Calculated properties

When Cl on the Cu site at the metastable symmetric Σ5 [001] tilt boundary with (310) boundary plane in θ-CuAl2 (solute coverage of one atom per 0.91 nm²) is calculated with PBEsol (remark: not checked against measurements; a lower structure may exist; the solute relaxes over 1 Å off that site), the segregation energy from a substitutional site in bulk CuAl2 (negative if bound) (most stable site) is -1.74 eV.